Calculated properties

P on Si's site with added H near the interface of nitrided SiO2 on the polar faces of 4H-SiC, 3.3 Å into the 4H-SiC from interface 1, the Si face, (0001), of 4H-SiC against nitrided SiO2
functional: HSE06 hybrid DFT
remark: one site in one model; the passivant doesn't stay bonded at the defect; not checked against measurements
ΔE_b (positive if bound) with respect to H_i 4.9 Å deep in the 4H-SiC, E_F at midgap(4H-SiC): 0.66 eV
H trapping energy relative to the H interstitial 4.9 Å into 4H-SiC (positive = bound), E_F = E_C of 4H-SiC: 0.94 eV